Simulation summary

r2SCAN-L gives a neutral Ni-on-Zr antisite (6-fold site) in Zr10NiSnSb4 in C2 (32-atom cell) a density of electronic states g(E) within roughly 0.4 eV on either side of the Fermi level of 0.930 states/eV per atom.
rev-vdW-DF2 predicts that a neutral gallium-on-molybdenum antisite in tetragonal MoNi9Ga2 in P4/mmm (supercell size: 48 atoms, reference: pure elements) (remark: doubtful: it includes the strain energy of another functional's geometry) has an E_form of -0.99 eV.
PBEsol+D3(BJ) gives tin incorporated on the gallium sublattice (site 1 of 2) in monoclinic SrGa4O7 in C2/c (1 of 8 replaced) a calculated largest spacing between adjacent energy levels near the Fermi level of 2.294 eV and a calculated energy separation between the highest filled and lowest empty states of 0.000 eV.
DD-PBE0 predicts that Cu substituting for Mn (site 2 of 3) in CsMnCl3 in R3m (1 in 6) has a calculated largest spacing between adjacent energy levels near the Fermi level of 4.088 eV, a calculated energy separation between the highest filled and lowest empty states of 0.000 eV, a total spin magnetic moment of the cell of 5.999 μ_B and a largest local magnetic moment (spin contribution) of 4.546 μ_B.
SOGGA gives a neutral vacant arsenic site (site 1 of 3) in tetragonal Ba2AgCu3As4 in P-4m2 (supercell size: 30 atoms, reference: pure elements) (remark: doubtful: it includes the strain energy of another functional's geometry) an E_form of 1.19 eV.
HSE06 predicts that rhombohedral CaBi2O4 in R-3m has a conduction-band effective mass of 1.47 m_0.
HSE06 predicts that magnesium incorporated on the zinc sublattice (site 1 of 2) in tetragonal Au8AgZn5 in I-4 (1 of 10 replaced) has an energy of substitution of -0.50 eV.
PET-MAD-S 1.6 (machine-learned potential) predicts that Zn substituting for In (next to 3 P and 1 Sb) in In2GaP2Sb in Cm (1 in 12) has an energy of substitution of 0.07 eV.
PBEsol predicts that a (010) slab of monoclinic SrScCuTe3 in P2_1/m (6.3-Å-thick slab) has a surface energy σ of 0.67 J/m^2.
PBEsol gives a (110) slab of cubic CsVCl6 in F-43m (7.1-Å-thick slab) an electron affinity of 6.07 eV.
r2SCAN+rVV10 predicts that LaNiO3 in R-3c has a density of electronic states g(E) within roughly 0.4 eV on either side of the Fermi level of 0.270 states/eV per atom.
r2SCAN predicts that a (110) slab of tetragonal Ca3MgIn4 in P4/mmm (7.9-Å-thick slab) (remark: doubtful: the cell's symmetry or starting geometry may have kept it from a lower structure) has a work function Φ of 3.50 eV.
DD-RSH-CAM predicts that magnesium incorporated on the sodium sublattice in tetragonal NaLiBa2H6 in P4/mmm (1 of 4 replaced) (remark: doubtful) has a total spin magnetic moment of the cell of 0.250 μ_B and a largest local magnetic moment (spin contribution) of 0.006 μ_B.
vdW-DF-cx gives a (100) slab of tetragonal Ti2Pt in I4/mmm (11.0-Å-thick slab) a work function Φ of 3.90 eV.
PET-MAD-S 1.6 (machine-learned potential) predicts that monoclinic Cd4Hg2Se5Te in Cm has a G_Hill of 13.09 GPa, a modulus of elasticity (Hill average) of 35.82 GPa, an ω_max(Γ) of the simulation cell of 182.7 cm⁻¹, a νH of 0.368, a vL (polycrystal) of 3.151 km/s and a vt (polycrystal) of 1.440 km/s.
HSE06 gives trigonal MoZnInF6 in P312 a volume of 17.7 Å³ per atom.